Simulation summary

- HgGa$_2$O$_4$ in Fd$\bar{3}$m: harmonic phonons in HSE06 (as a correction to r2SCAN's) mean phonon frequency by HSE06 334.4 cm⁻¹, zero-point energy by HSE06 62.2 meV per atom, lowest phonon among the waves that double the cell (negative if imaginary) by HSE06 50 cm⁻¹, highest phonon by HSE06 719 cm⁻¹
- (001)-oriented stannite Cu$_2$HgSiTe$_4$ surface in I$\bar{4}$2m: r2SCAN ionization potential 4.75 eV